DFT results

r2SCAN+rVV10 predicts that the reaction SiHCl3(g) + H* → SiHCl2* + HCl(g) (exchange with a surface group; the two bonds swap partners) at a surface Si atom on H-terminated Si(001)-(2×1) (2.36 nm² surface cell) has a bond distance of the new Si-Si bond in the product state of 2.33 Å.